With transition-state theory on ωB97M-V//r2SCAN+rVV10, we obtain for the reaction O-H* + RuCp2 → O-Ru(C5H5)* + CpH (RuCp2 = bis(cyclopentadienyl)ruthenium) on dehydrated a-SiO2 (1.4 free OH nm⁻², strained and exposed Si) (1.45 nm² cell, gas at 10 Pa) (remark: r2SCAN+rVV10 missed its lab check on sticking probabilities; one patch of a glass that a learned potential made; the slab has a lower form) an Arrhenius activation energy Ea with the adsorbed state as initial state, T = 250 °C of 2.19 eV, a base-10 logarithm of the unimolecular rate constant from the adsorbed state in s⁻¹ at 250 °C of -9.0, a log10 of the backward rate constant (s⁻¹) at 250 °C of 6.3 and a log10 of the reaction probability at 250 °C of -18.9.
Calculations on the reaction Hf(NMe2)4 → C8H23HfN4* + H* (by C-H scission; Hf(NMe2)4 = tetrakis(dimethylamido)hafnium) at a full inhibitor layer of CF3C2H4SH (bound by CF3C2H4SH → C3H4SF3* + ½ H2; 6.1 per nm²) on clean W(110) (1.48 nm² cell, gas at 10 Pa) with transition-state theory on optB88-vdW//r2SCAN+rVV10 (remark: not checked against measurements; from a constrained structure, not a true saddle; with estimated vibrations) yield an Arrhenius activation energy Ea with the adsorbed state as initial state, T = 250 °C of 8.10 eV, a base-10 logarithm of the unimolecular rate constant from the adsorbed state in s⁻¹ at 250 °C of -69.6 and a log10 of the reaction probability at 250 °C of -81.7.
Calculations on the reaction N-H* + MoO2Cl2 → N-MoO2Cl* + HCl at a full inhibitor layer of octylphosphonic acid (bound by OctPO3H2 + NH2* → PC8H18O3* + NH3; 4.3 per nm²) on amorphous Si3N4 with 4.3 NH2 and 4.3 NH per 100 Å² of surface (1.16 nm² cell, gas at 10 Pa) with transition-state theory on rev-vdW-DF2//r2SCAN+rVV10 (remark: not checked against measurements; from a constrained structure, not a true saddle; its edge-sharing tetrahedra may be unusually reactive; one patch of a glass that a learned potential made; other bonds change too; the slab has a lower form; the true top may be higher; with estimated vibrations) yield an Arrhenius activation energy Ea with the adsorbed state as initial state, T = 400 °C of 1.93 eV, a base-10 logarithm of the unimolecular rate constant from the adsorbed state in s⁻¹ at 400 °C of -2.1 and a log10 of the reaction probability at 400 °C of -17.5.
With transition-state theory on r2SCAN+rVV10, we obtain for the reaction Hf(OtBu)4 → C16H35HfO4* + H* (by C-H scission; Hf(OtBu)4 = tetrakis(tert-butoxo)hafnium) on bare NiAl(110) slab (0.92 nm² cell, gas at 10 Pa) (remark: this method missed its lab check on sticking probabilities; crowded by its periodic images) an Arrhenius activation energy Ea with the adsorbed state as initial state, T = 250 °C of 0.74 eV, a log10 of the prefactor of the reaction from the adsorbed state in s⁻¹ at 250 °C of 12.7, a base-10 logarithm of the unimolecular rate constant from the adsorbed state in s⁻¹ at 250 °C of 5.6, a log10 of the backward rate constant (s⁻¹) at 250 °C of 10.6 and a log10 of the reaction probability at 250 °C of -0.7.
Calculations on the reaction [C8H18O3P]H* + Ru(EtCp)2 → [C8H18O3P]Ru(EtCp)* + EtCpH (Ru(EtCp)2 = bis(ethylcyclopentadienyl)ruthenium) at a full inhibitor layer of octylphosphonic acid (bound by OctPO3H2 → PC8H18O3* + ½ H2; 5.7 per nm²) on clean Ru(0001) (1.57 nm² cell, gas at 10 Pa) with transition-state theory on r2SCAN+rVV10 (remark: not checked against measurements; a lower path may exist; an inhibitor lifts off the surface, over an unknown barrier; from a constrained structure, not a true saddle; with estimated vibrations) yield an Arrhenius activation energy Ea with the adsorbed state as initial state, T = 250 °C of 11.15 eV, a log10 of the prefactor of the reaction from the adsorbed state in s⁻¹ at 250 °C of 12.8, a base-10 logarithm of the unimolecular rate constant from the adsorbed state in s⁻¹ at 250 °C of -94.6 and a log10 of the reaction probability at 250 °C of -109.4.
With transition-state theory on r2SCAN+rVV10, we obtain for the reaction Ru(cymene)(chd·H)* + H2 → RuH(cymene)(chd·H)* + H* (with that H on an atom that held the fragment) on hydroxylated monoclinic ZrO2(-111), with 4.5 bridging OH per nm², carrying the product of O-H* + Ru(cymene)(chd) → O-Ru(cymene)(chd·H)* (1.33 nm² cell, gas at 10 Pa) (remark: not checked against measurements; a lower path may exist; with estimated vibrations) an Arrhenius activation energy Ea with the adsorbed state as initial state, T = 250 °C of 0.72 eV, a log10 of the prefactor of the reaction from the adsorbed state in s⁻¹ at 250 °C of 12.6, a base-10 logarithm of the unimolecular rate constant from the adsorbed state in s⁻¹ at 250 °C of 5.7, a log10 of the backward rate constant (s⁻¹) at 250 °C of 6.7 and a log10 of the gross forward rate per site in s⁻¹ at 250 °C, not corrected for the reverse reaction of -3.0.
Calculations on the reaction [C4H9S]* + HfCl4 → Cl* + [C4H9S]HfCl3 at a full inhibitor layer of butanethiol (bound by BuSH + NH2* → C4H9S* + NH3; 3.4 per nm²), less one molecule per cell, on Si(100)-(2×1), with one NH2 and one H on each dimer, and every NH2 on the same side of the row (1.18 nm² cell, gas at 10 Pa) with transition-state theory on r2SCAN+rVV10 (remark: not checked against measurements; an unconfirmed saddle; with estimated vibrations) yield an Arrhenius activation energy Ea with the adsorbed state as initial state, T = 250 °C of 1.42 eV, a log10 of the prefactor of the reaction from the adsorbed state in s⁻¹ at 250 °C of 13.1, a base-10 logarithm of the unimolecular rate constant from the adsorbed state in s⁻¹ at 250 °C of -0.6, a log10 of the backward rate constant (s⁻¹) at 250 °C of 6.9 and a log10 of the reaction probability at 250 °C of -5.4.
With transition-state theory on rev-vdW-DF2//r2SCAN+rVV10, we obtain for the reaction MoCl5 → MoCl4* + Cl* at a full inhibitor layer of aniline (bound by aniline → C6H6N* + H*; 3.6 per nm²), less one molecule per cell, on clean CoSi2(111) terminated by a Si-Co-Si trilayer (1.10 nm² cell, gas at 10 Pa) (remark: not checked against measurements; from a constrained structure, not a true saddle; with estimated vibrations) an Arrhenius activation energy Ea with the adsorbed state as initial state, T = 400 °C of 0.57 eV, a base-10 logarithm of the unimolecular rate constant from the adsorbed state in s⁻¹ at 400 °C of 8.9, a log10 of the backward rate constant (s⁻¹) at 400 °C of 2.5 and a log10 of the reaction probability at 400 °C of -0.2.
Calculations on the reaction Ru(chd)(CO)3 → Ru(chd)(CO)2* + CO* (Ru(chd)(CO)3 = tricarbonyl(1,3-cyclohexadiene)ruthenium) at a full inhibitor layer of aniline (bound by aniline → C6H6N* + ½ H2; 4.5 per nm²) on bare TiN(100) slab (1.78 nm² cell, gas at 10 Pa) with transition-state theory on optB88-vdW//r2SCAN+rVV10 (remark: not checked against measurements; from a constrained structure, not a true saddle; with estimated vibrations) yield an Arrhenius activation energy Ea with the adsorbed state as initial state, T = 250 °C of 4.52 eV, a base-10 logarithm of the unimolecular rate constant from the adsorbed state in s⁻¹ at 250 °C of -32.2 and a log10 of the reaction probability at 250 °C of -45.3.
With transition-state theory on r2SCAN+rVV10, we obtain for the reaction HfCp(NMe2)3 → Hf(NMe2)3* + C5H5* (HfCp(NMe2)3 = (cyclopentadienyl)tris(dimethylamido)hafnium) on clean Cu(100) (1.01 nm² cell, gas at 10 Pa) (remark: this method missed its lab check on sticking probabilities; a higher saddle may lie on the way; crowded by its periodic images; the adsorbed molecule has a nearly broken bond; with estimated vibrations) an Arrhenius activation energy Ea with the adsorbed state as initial state, T = 250 °C of 0.94 eV, a log10 of the prefactor of the reaction from the adsorbed state in s⁻¹ at 250 °C of 10.8, a base-10 logarithm of the unimolecular rate constant from the adsorbed state in s⁻¹ at 250 °C of 1.8 and a log10 of the gross forward rate per site in s⁻¹ at 250 °C, not corrected for the reverse reaction of 1.8.
With transition-state theory on optB88-vdW//r2SCAN+rVV10, we obtain for the reaction MoCl5 → MoCl4* + Cl* at a full inhibitor layer of pyridine (bound by pyridine → C5H4N* + ½ H2; 4.2 per nm²), less one molecule per cell, on clean Pt(111) (1.67 nm² cell, gas at 10 Pa) (remark: not checked against measurements; an unconfirmed saddle; the inhibitors move aside, over an unknown barrier; with estimated vibrations) an Arrhenius activation energy Ea with the adsorbed state as initial state, T = 400 °C of 0.09 eV, a base-10 logarithm of the unimolecular rate constant from the adsorbed state in s⁻¹ at 400 °C of 12.5 and a log10 of the gross forward rate per site in s⁻¹ at 400 °C, not corrected for the reverse reaction of 4.1.
Calculations on the reaction Mo(NMe2)3* + H2 → MoH(NMe2)2* + HNMe2 on surface product of Mo(NMe2)4 + O-H* → O-Mo(NMe2)3* + NHMe2 on a-TiO2 with 4.1 OH sites per square nanometer (1.46 nm² cell, gas at 10 Pa) with transition-state theory on rev-vdW-DF2//r2SCAN+rVV10 (remark: not checked against measurements; a lower path may exist; one patch of a glass that a learned potential made; the precursor's own reaction is doubtful) yield an Arrhenius activation energy Ea with the adsorbed state as initial state, T = 250 °C of 0.79 eV, a base-10 logarithm of the unimolecular rate constant from the adsorbed state in s⁻¹ at 250 °C of 2.0, a log10 of the backward rate constant (s⁻¹) at 250 °C of 7.3 and a log10 of the gross forward rate per site in s⁻¹ at 250 °C, not corrected for the reverse reaction of -5.5.